K₃VSe₄ (No. 19)
functional: r2SCAN+rVV10
total magnetic moment per atom: 0.00 μB/atom

SrLaAlGeO₆ (No. 146), hydrogen at an interstitial site
functional: SCAN
remark: in a cell of 20 atoms
interstitial hydrogen binding energy: -2.83 eV
effective volume of one added hydrogen atom: 16.2 Å3

Sc₃GaO₆ (No. 206)
functional: HSE06
calculated bandgap energy: 4.42 eV

Ti₁₂O₂₃(O₂) (No. 8), gap: HSE06, wavelength: 589, thickness: 500
functional: r2SCAN
calculated Kane parameter Ep for the transition across the lowest direct bandgap: 0.00 eV

AlMo3Si2ON8H3 (Cm)
functional: r2SCAN+D4
bulk modulus B0: 114 GPa

LiFe₇Co₁₆Sn₇P (No. 107)
functional: r2SCAN
heat of formation: -0.08 eV/atom

Zr₂TiAl₃ (No. 166)
functional: r2SCAN
maximum local magnetic moment: 0.36 μ_B
saturation magnetization: 0.00 T
magnitude of the spin polarisation of the Fermi-level density of states: 0.00 %
energetic preference for ferromagnetism over the lowest-lying alternative ordering: -10 meV per magnetic atom

Ti7Ge16OsO48 (P2)
functional: HSE06
cell volume per atom: 12.9 A^3/atom

Cu(NO₃)₂ (No. 92), (201) facet
functional: r2SCAN+U+rVV10
remark: may be polar
surface energy γ: 0.45 J m-2

Tl5Ir3O14 (R-3m), (20-25) surface
functional: r2SCAN
surface energy γ: 1.11 J m-2

Sc2Ga4O9 (P-3c1)
functional: HSE06 with spin-orbit coupling where it matters
me*: 0.38 m_0

WReSi₄ (No. 123)
functional: r2SCAN
shear modulus of elasticity: 165 GPa
Young's modulus: 403 GPa

Co₂Al₃ (No. 164)
functional: r2SCAN
remark: the magnetic order is undecided
maximum local magnetic moment: 0.54 μ_B
saturation magnetization: 0.18 T
magnitude of the spin polarisation of the Fermi-level density of states: 35 %
energetic preference for ferromagnetism over the lowest-lying alternative ordering: 3 meV per magnetic atom

NdMg₂SbO₆ (No. 148)
functional: HSE06
remark: 4f levels left out
calculated bandgap energy: 5.48 eV

BaCaSiO₄ (No. 143)
functional: r2SCAN
Young's modulus: 112 GPa

CsW3S7 (C2)
functional: HSE06
calculated min. direct gap: 1.97 eV

Mo₃NiGe₃Si (No. 146), (31̄2̄1) facet, no spin
functional: r2SCAN
surface energy γ: 1.73 J m-2

alpha-CoSn₃, (100) facet
functional: the study of adsorption in BEEF-vdW (on RPBE's structures)
σ_BEEF-vdW(ΔE_ads(H)): 0.07 eV
σ_BEEF-vdW(ΔE_ads(S)): 0.22 eV
spread of the difference between the H* and S* binding energies across the BEEF-vdW ensemble: 0.21 eV

BaZrSb₂ (No. 122), (001) facet
functional: r2SCAN+rVV10
VBM depth below vacuum: 4.07 eV

Mg₂NiF₆ (No. 136)
functional: r2SCAN
heat of formation: -3.31 eV/atom

KAgIn₂S₄ (No. 121), face: (0 0 1)
functional: a learned potential, on slabs that it relaxed and DFT didn't
mean surface energy γ of the equilibrium morphology (slabs relaxed by ML force field, not by DFT): 0.29 J m-2
surface area share of the dominant form in the equilibrium morphology (slabs relaxed by ML potential, not DFT): 63 %
equilibrium morphology flatness from MLFF-optimised slabs without DFT re-optimisation: 1.14
equilibrium morphology elongation (slabs optimised with an ML potential, not with DFT): 1
Wulff particle sphericity Ψ (surface slabs relaxed by a machine-learning force field, not DFT): 0.82
area fraction of {001} facets in the Wulff shape (MLIP-relaxed slabs, no DFT relaxation): 35 %

Be₁₈Zr₁₉Te₁₈ (No. 25)
functional: HSE06
calculated bandgap energy: 0.00 eV

Al₃Cr₄TiO₁₂ (No. 146)
functional: r2SCAN
ρ: 4.70 g cm⁻³
cohesive energy per atom: 5.99 eV/atom

CoSiTe (No. 61)
functional: r2SCAN+rVV10
bulk modulus B0: 125 GPa